Computed values

Formula  Space group  Case  Theory  Remark  Result
polar orthorhombic (Pca21) Hf0.75Zr0.25O2 with Gd on 12.5% of the cation sites and compensating vacancies on 3.12% of the O sites  -  stress-free, one quasi-random Hf21Zr7Gd4O62 cell, single domain, axis 1 the long one and 3 along the polarization as counted from fluorite  HSE  not checked against measurements  e33 -0.67 C/m2; e31 -0.59 C/m2; e32 -1.02 C/m2; e15 0.08 C/m2; e24 0.60 C/m2
1L MoS₂ with 8.6 Cl_S substitutions per nm²  -  recoil ejection of MoCl from the surface, kick along the outward normal to the group MoCl as a whole with ligands that it shared with its neighbours, which has 3 Mo-S, 2 Mo-Cl and 2 Cl-Mo bonds to the surface and whose Mo lies 1.97 Å below the highest atom, 1.40 nm² cell at 0 K  RPBE on r2SCAN geometries  not checked against measurements  rigid separation energy of neutral MoCl from the surface (no atoms relaxed) 7.80 eV
SiH3SiH2SiH2 adsorbed on Si-terminated tetragonal MoSi2(112) precovered with 3.6 (Cp) per nm²  -  1.65 nm² cell  r2SCAN+rVV10//rev-vdW-DF2  the same calculation in rev-vdW-DF2 missed its lab check on clean surfaces; the layer rearranges into a higher form than its reference, and a lower one may exist; the search may have missed a lower arrangement of the layer; the clean surface's cell may differ in width  change in E_ads with respect to the pristine surface (positive = less strongly bound) 0.98 eV
gaseous InMe(tBu)  -  name: (tert-butyl)(methyl)indium  G0W0@ωB97X-D3(BJ)//ωB97X-D3(BJ)  not checked against measurements  ionization energy of occupied level 13, counted from the highest, degenerate levels grouped 21.3 eV; ionization energy of occupied level 14, counted from the highest, degenerate levels grouped 22.1 eV; ionization energy of occupied level 15, counted from the highest, degenerate levels grouped 23.6 eV; ionization energy of occupied level 16, counted from the highest, degenerate levels grouped 23.9 eV; ionization energy of occupied level 17, counted from the highest, degenerate levels grouped 25.0 eV
diamond cubic elemental silicon  -  silicon self-interstitial neighboring a bismuth substitutional (Siᵢ–Bi_Si), net spin 1 μB at charge 0 and 0 μB at charge -1  HSE  it has rearranged away from the named sites; such values missed their lab check  lattice relaxation energy in charge state 0, starting from the relaxed structure of charge state -1 0.04 eV; Huang–Rhys factor in charge state 0, starting from the geometry of charge state -1 1.8; ħΩ (charge 0, 0/-1 configuration coordinate) 20 meV; lattice relaxation energy in charge state -1, starting from the relaxed structure of charge state 0 0.03 eV; Huang–Rhys factor in charge state -1, starting from the geometry of charge state 0 1.8; ħΩ (charge -1, 0/-1 configuration coordinate) 19 meV
4H-SiC  P63mc  Mg on Si's site next to P on C's site, 4H polytype, charge +2, C3v symmetry  HSE06 at r2SCAN's lattice  the ground state's spin is unsure  mean separation of the defect's magnesium atom from 3 neighbouring carbon atoms 2.094 Å
SiH4 adsorbed on Si-terminated IrSi(011) (axes b < a < c) precovered with 8.9 Cl per nm²  -  1.57 nm² cell  rev-vdW-DF2  this method missed its lab check on clean surfaces; an adsorbed state may be short-lived  change in E_ads with respect to the pristine surface (positive = less strongly bound) 0.05 eV
B segregant at the Σ11 (113)[1-10] STGB in fcc Ag  -  one solute atom per 0.70 nm²  r²SCAN  this method missed its lab check  minimum segregation energy over all sites, relative to an interstitial site in bulk Ag (negative if bound) -0.52 eV
Ga₂O₃ in the amorphous state  -  Ga atom (with a share of the trapped electrons; neighbours O at 1.92, 2.03, 2.10 and 2.14 Å; nearest metal Ga at 2.52 Å; 2.58 Å from the defect) at an O vacancy holding one H (charge -1; as H on metal; the missing O was bonded to 3 Ga; nearest metals Ga at 2.0 Å, Ga at 2.0 Å, Ga at 2.6 Å, Ga at 2.7 Å and Ga at 3.0 Å)  HSE06 on r2SCAN geometries  such values missed their lab check; a learned potential made the glass; metals trap two of the electrons; the sign means little, as η is near 1  nuclear quadrupole coupling constant C_Q of ⁷¹Ga 27.2 MHz; quadrupole asymmetry parameter η 0.90
amorphous oxide of In and Ga in the atomic ratio 1:5  -  Ga atom (bonded to 4 O; 3.60 Å from the defect) at an O vacancy holding one H (charge +1; as H on metal; the missing O was bonded to 1 In and 2 Ga; nearest metals Ga at 1.7 Å, In at 2.2 Å, Ga at 2.8 Å, Ga at 3.0 Å and Ga at 3.3 Å)  r²SCAN  such values missed their lab check; a learned potential made the glass; includes a lasting rearrangement of the glass  nuclear quadrupole coupling constant C_Q of ⁷¹Ga -21.9 MHz; quadrupole asymmetry parameter η 0.81
ScN  Fm-3m  in shear on (111) along [11-2], other stresses relaxed  r²SCAN  past the first instability in r2SCAN  strain normal to the shear plane at 52.5% shear strain 16.1 %
surface reaction SiH₃Cl* → SiH₃* + Cl* on the (110) face of CsCl-type RuSi with mixed Ru–Si termination and 6.2 preadsorbed CO per nm²  -  0.97 nm² cell  harmonic transition-state theory on RPBE//rev-vdW-DF2  it may split as it lands; the reactant is unbound in this method, so this means little  decadic logarithm of the forward rate coefficient in s⁻¹ at 200 °C 2.7; decadic logarithm of the forward rate coefficient in s⁻¹ at 300 °C 4.4; decadic logarithm of the forward rate coefficient in s⁻¹ at 400 °C 5.6
otherwise clean Ge(111)-2×2 with adatoms  -  reaction Cl* + H* → HCl(g) (recombinative desorption) at an adatom and the nearest rest atom (Ge-Cl and Sn-H), 1.66 nm² cell  rev-vdW-DF2//r2SCAN+rVV10  not checked against measurements  E_rxn to fully separated products 0.73 eV; reaction energy ΔE before by-product desorption, products adsorbed 0.53 eV; energy cost of desorbing the gaseous product from the surface 0.20 eV
wurtzite aluminium nitride  -  nitrogen self-interstitial neighboring gallium incorporated on the aluminum sublattice (Nᵢ–Ga_Al), charge +2, spin 1/2, about C1 symmetry, nucleus: Al with 5 N at 1.85 to 2.27 Å, 1.94 Å from the atom with the most spin  r2SCAN on HSE06 geometries  -  ²⁷Al C_Q 16.7 MHz; atomic spin population (Voronoi partitioning) 0.011 electrons
the aqueous cleavage of the Zr-O bond of Zr(OH)3-OZr(OH)3 (a cluster model of ZrO2) by OH⁻  -  3 further explicit waters, etchant at 1 mol/L, hydrolysis  r2SCAN-D4/SMD//B3LYP-D4  this method missed its lab check; the metal has fewer neighbors than in many solids, so may react far more easily than its film; the metal may hold too few waters; ωB97M-V's barriers on metals are below measured ones; forms with a further bridge, which can be much lower, were left out  activation free energy at 25 °C (largest rise from the reactants or any earlier minimum) 42.3 kJ mol⁻¹; log10 of the Eyring rate constant per bond (s⁻¹) at 25 °C and 1 M etchant 5.4
an extra Ir atom in amorphous Al2SiO5  -  charge +1, mean over cells' lowest sites  r²SCAN  this method missed its lab check; a learned potential made the glass  nearest-neighbour distance from Ir 2.06 Å
a-InGaZnO (In:Ga:Zn = 5:1:6)  -  O atom (bonded to 2 In, 1 Ga and 1 Zn at 1.82 to 2.25 Å), defect-free, quenched sample 6  HSE06 on r2SCAN geometries  such values missed their lab check; a learned potential made the glass  nuclear quadrupole coupling constant C_Q of ¹⁷O 3.60 MHz
As dangling bond backed by one each of As, Ga and In, with an S atom added, near the interface of Al₂O₃ on As-terminated In₀.₅Ga₀.₅As(001)  -  0.9 Å into the In0.5Ga0.5As from interface 1, the upper As-terminated (001) face of In0.5Ga0.5As against Al2O3  HSE  one site in one model; the passivant also bonds to other atoms  net spin magnetic moment in charge state -1 0.00 μB; distance from the S atom to its nearest bonded neighbor, As, in the -1 charge state 2.270 Å; IAO charge of the S atom, charge state -1 -0.30 e
gallium silicate model compound SiF₃-OGa(OH)₂(H₂O) undergoing Si–O cleavage by HF combined with H₃O⁺ in aqueous medium  -  3 further explicit waters, etchant at 1 mol/L, its parts already together, associative path  PBE0-D3(BJ)/SMD//B3LYP-D4  this method missed its lab check; includes the metal's uptake of water; the metal may hold too few waters; forms with a further bridge, which can be much lower, were left out  reactant-complex free energy at 25 °C, referenced to the free reactants -39.0 kJ mol⁻¹; Gibbs free energy of the first transition state (Si-F bond formation) relative to the separated reactants at 25 °C -14.2 kJ mol⁻¹; ΔG for forming the first intermediate, an adduct, from the separate reactants at 25 °C -33.7 kJ mol⁻¹; ΔG‡ of TS2 (2 H transfers) measured from the separated reactants at 25 °C -13.6 kJ mol⁻¹; second-intermediate free energy referenced to the free reactants (adduct, 25 °C) -21.7 kJ mol⁻¹; free energy of the third transition state (Si–O bond forming, hydrogen transfer) with respect to the isolated reactants at 25 °C -7.5 kJ mol⁻¹
rutile (titanium(IV) oxide)  -  technetium incorporated on the titanium sublattice (TcTi), net spin 0 μB at charge +3 and 1 μB at charge +2  DD-r2SCAN  depends on the cell's size; such barriers missed their lab check, and real ones can be far lower  height of the crossing point above the initial-state minimum in the configuration coordinate diagram, electron capture at q = +3 0.66 eV; activation barrier for capture of an electron at charge +3, Marcus model 0.66 eV
the reactant complex of the gas-phase protolysis Cu(acac)2 + HN(CH3)2 → Cu(N(CH3)2)(acac) + Hacac  -  doublet; Hacac: acetylacetone (enol), acac: acetylacetonate  ωB97X-D3(BJ)  -  H-O internuclear distance for the bond formed in going from reactants to products 2.86 Å; Mayer bond order of the new H–O bond made by the reaction 0.00
a-InGaZnO (In:Ga:Zn = 3:1:2)  -  O atom (neighbours Ga at 1.85 Å (which has 4 O), In at 2.13 Å (3 O), In at 2.14 Å (5 O); 3.47 Å from the defect) at an O vacancy holding one H (charge 0; as H on metal; the missing O was bonded to 2 In and 1 Ga; nearest metals Ga at 1.8 Å, In at 2.4 Å, In at 2.5 Å, Ga at 3.1 Å and Zn at 3.2 Å)  HSE06 on r2SCAN geometries  not checked against measurements; a learned potential made the glass; it may ionize in a larger cell; this form is never the stable one in HSE06  ¹⁷O isotropic hfcc -107 MHz; smallest-magnitude principal value of the ¹⁷O hyperfine tensor -97.0 MHz; intermediate-magnitude principal value of the ¹⁷O hyperfine tensor -98.0 MHz; principal ¹⁷O hyperfine coupling constant of largest magnitude -126 MHz
Si dangling bond (backed by one Ge, one O and one Si) with Sb in place of the Si near the interface of SiO2 on Si0.5Ge0.5(001) strained to Si  -  0.7 Å into the Si0.5Ge0.5 from interface 2  TASK  one site in one model; one charge is only metastable; the same calculation in HSE06 missed its lab check  thermodynamic charge-state transition energy (0/-1) from the valence band top of Si₀.₅Ge₀.₅ 1.64 eV; thermodynamic charge-state transition energy (0/-2) from the valence band top of Si₀.₅Ge₀.₅ 1.41 eV; thermodynamic charge-state transition energy (-1/-2) from the valence band top of Si₀.₅Ge₀.₅ 1.18 eV
rhodium monosilicide (RhSi)  Pnma, orthorhombic  silver diffusing by the vacancy mechanism, on Rh's site, paired with a vacancy of Rh, axes b < a < c  RPBE on r2SCAN geometries  not checked against measurements; an upper bound; activation energies built on it missed their lab check  diffusion barrier along [010] 2.84 eV; upper-bound migration barrier for diffusion in the (001) plane 2.96 eV; upper bound on the 3D migration barrier 3.13 eV; highest saddle-point energy for solute jumps, relative to the most stable solute–vacancy pair 2.10 eV